DFT results

| Crystal | Functional | Result |
|---|---|---|
| lone Ag adatom on pristine Si(100) (asymmetric dimers, p(2×2) periodicity) | r2SCAN+rVV10 | d_min(adatom–Si) at the saddle point of the lowest-energy hopping path 2.36 Å; adatom height at the transition state of the easiest hop, relative to the clean surface's outermost atom 1.73 Å; Bader charge in the transition state (TS) of the easiest hop -0.05 e; unsigned Hirshfeld spin moment of the adatom in the transition state for the easiest hop 0.01 μ_B |
| a single Pd adatom on bare CoSi2(111), ending in a Si-Co-Si trilayer | r2SCAN+rVV10 | d(ad–Si), shortest, most stable site 2.41 Å; adsorption height at the most stable site, measured from the clean surface's topmost atom 0.91 Å; Bader charge q in the most favorable site -0.45 e; absolute Hirshfeld spin moment of the adatom at its most stable site 0.00 μ_B |